| Compound | Space group | Case | Theory | Theoretical minimum vertical band gap [eV] |
|---|---|---|---|---|
| monoclinic Sn₄H₈N₂S₂ | C2/c | - | GW (G0W0@r2SCAN) | 3.059 |
| rhombohedral Pb₃Ge₂O₇ | R3̄c | in the unit cell of Pb₃Si₂O₇ | MS-PBEl | 1.991 |